DFT results

a-InGaZnO$_{4}$ model prepared by cooling at 3 K/ps, O atom (bonded to 1 In, 1 Ga and 1 Zn; 3.38 Å from the defect) at interstitial H (charge +1; as a hydroxyl; nearest metals Zn at 2.5 Å, Zn at 2.6 Å, In at 2.7 Å, Zn at 2.9 Å and Zn at 3.0 Å); HSE06 on r2SCAN geometries (remark: such values missed their lab check; a learned potential made the glass); ¹⁷O quadrupolar coupling constant C_Q 3.47 MHz